| crystal | symmetry | system | theory | remark | substitution energy [eV] |
|---|---|---|---|---|---|
| Pt<sub>2</sub>PdNi<sub>6</sub> | P4<sub>2</sub>/mnm, #136 | Mn dopant on a Pd site, substitution level 1/4 | r2SCAN | - | -0.94 |
| Y4AsSb3 | Cmmm | Si substituting for As, 1 in 4 | PBEsol | - | 1.99 |
| CaIrNiP<sub>2</sub> | I-4m2, #119 | Te dopant on a P site, substitution level 1/10 | LDA | doubtful: it includes the strain energy of another functional's geometry | 1.95 |
| Yb<sub>2</sub>CN<sub>2</sub>O<sub>2</sub> | P-3m1, #164 | S dopant on a N site, substitution level 1/8 | r2SCAN | doubtful | 0.17 |
| AuCu | P-3m1, #164 | Co dopant on a Cu site, substitution level 1/18 | SevenNet-l3i5 (machine-learned potential) | - | 0.73 |
| NaPt<sub>3</sub>O<sub>4</sub> | Pm-3n, #223 | N dopant on an O site, substitution level 1/16 | MS-PBEl | doubtful: it includes the strain energy of another functional's geometry | 2.38 |
| YCoGa | P31m | Al substituting for Ga, 1 in 9 | r2SCAN | doubtful: the cells may differ in a second way, such as a distortion that only some of them made, so their differences needn't come from the stated change | -0.11 |
| γ-Ti<sub>3</sub>O<sub>5</sub> | - | F dopant on an O site (site 1 of 3), substitution level 1/20 | r2SCAN | - | 0.60 |
| MnGaGe | P4/nmm, #129 | Sb dopant on a Ge site, substitution level 1/8 | r2SCAN | - | 0.34 |
| ScAuIn<sub>5</sub> | P4/mmm, #123 | Al dopant on an In site (11-fold site), substitution level 1/20 | r2SCAN | - | 0.10 |
| IrCo<sub>2</sub>Ga | F-43m, #216 | Zn dopant on a Co site (next to 4 Co and 4 Ir), substitution level 1/16 | PET-OMat-S (machine-learned potential) | - | -0.58 |
| Sb<sub>4</sub>S<sub>3</sub>SeTe<sub>2</sub> | Cm, #8 | Si dopant on a Sb site (next to 6 Te), substitution level 1/12 | r2SCAN+D3(BJ) | - | 0.62 |
| orthorhombic BaTiO<sub>3</sub> | - | Mg dopant on a Ti site, substitution level 1/8 | PBEsol | - | 5.84 |
| C15 TiCr<sub>2</sub> | - | Na dopant on a Ti site, substitution level 1/8 | BLYP | - | 3.89 |
| Y<sub>4</sub>AlS<sub>3</sub> | Cmmm, #65 | P dopant on a S site (site 2 of 2), substitution level 1/12 | LDA | doubtful: it includes the strain energy of another functional's geometry | 1.11 |
| KYIn2Cl6 | R3 | Zr substituting for Y, 1 in 4 | PBEsol | - | 2.78 |